Simulation summary

Ru [Fm-3m], under a constant hydrostatic pressure of 4 GPa, in shear on (111) along [11-2], other stresses relaxed, stress and strain counted from the hydrostatic state by r2SCAN meta-GGA => length of the most stretched Ru–Ru bond at 0% shear strain 2.666 angstrom, length of the most stretched Ru–Ru bond at 1.4% shear strain 2.682 angstrom, length of the most stretched Ru–Ru bond at 3.5% shear strain 2.707 angstrom, length of the most stretched Ru–Ru bond at 7% shear strain 2.751 angstrom